GFN1-xTB (tight binding) gives trigonal Ga2AlP3 (P3m1) a bulk modulus of 69 GPa.
r²SCAN predicts that antiperovskite Mn3GaC (remark: doubtful) has a bulk modulus of 127 GPa.
PBEsol+U predicts that trigonal Zn2SeTe (P3m1) has a bulk modulus of 56 GPa.
MACE-MPA-0 (machine-learned potential) gives rhombohedral Y3AlN4 (R-3m) a bulk modulus of 172 GPa.
PBE predicts that hexagonal Zn3SeTe2 (P63mc) has a bulk modulus of 47 GPa.
PBEsol predicts that tetragonal SnZnPF (P4/mmm) has a bulk modulus of 70 GPa.
GFN1-xTB (tight binding) gives monoclinic Cu3BrI2 (Cm) (Cm ordering) a bulk modulus of 52 GPa.
PET-OMat-S (machine-learned potential) predicts that rhombohedral Hf2Zr2TiN5 (R-3m) has a bulk modulus of 242 GPa.